[r²SCAN] monoclinic HfO2 [#14], Hf interstitial, total magnetic moment 1 μB for q = +3 and 0 μB for q = +2 (remark: the host also self-traps holes; such energies were too low in their lab check): vertical emission energy for recombination of a valence band hole with the defect in charge state +2 = 2.33 eV, E_abs for hole photoemission to the valence band from q = +3 (vertical) = 3.82 eV